Ba2MgPt4Ga3 (P-4m2, tetragonal) / r2SCAN / wavelength at the reflectance minimum 670 nm / reflectance at the dip 56 %
CsK2CeCl8 (P2/m, monoclinic) / r²SCAN+rVV10 / shortest Ce–Cl bond length 2.61 Å / closest Cl–Cl contact distance 2.74 Å / shortest K–Cl bond length 3.05 Å / shortest Cs–Cl bond length 3.55 Å
SrPdUO6 (P-31c, trigonal) / r2SCAN / heat of formation -2.39 eV/atom
KCuScSe3 (P2_1/m, monoclinic) / r²SCAN+rVV10 / wavelength at the reflectance minimum 710 nm / reflectance at the dip 13 %
Sr2Pt3Zn6 (P-62m, hexagonal) / r2SCAN / color coordinate L* 83 / CIE a* 0.00 / colour coordinate b* 3 / CIE 1976 a,b chroma 3
Y6Ge3S14 (P3, trigonal) / r²SCAN + spin-orbit coupling / energy separation of the spin-split valence bands 6 meV / conduction-band spin splitting Δc 2 meV
RbNaPdSb2 (Cmcm) / r²SCAN+rVV10 / Rb 4p electron count per atom (filled states) 6.0 / Rb 4p-band center vs. EF (occupied states) -12.31 eV / Pd 4d electron count per atom (filled states) 9.4 / Pd 4d-band center vs. EF (occupied states) -2.86 eV / Sb 5s electron count per atom (filled states) 1.7 / Sb 5s-band center vs. EF (occupied states) -9.21 eV
K2LiCrCl6 (P-3m1, trigonal) / r²SCAN+U+rVV10 / E(VB) − E(VB−1) in the spin channel of the valence-band maximum 0.01 eV
Ba8IrPt3 (R-3m, rhombohedral) / r²SCAN+rVV10 / heat of formation -0.54 eV/atom
Fe2Sn (Pnma, orthorhombic) / r2SCAN / local magnetic moment on Sn -0.07 μ_B
LaInSe2 (R-3m, rhombohedral) / r²SCAN+rVV10 / calculated minimum direct energy gap 1.92 eV
IrIn3Sn (C2/m) / r2SCAN / absorptive part of the interband relative permittivity at 3 eV 16 / absorptive part of the interband relative permittivity at 5 eV 6.1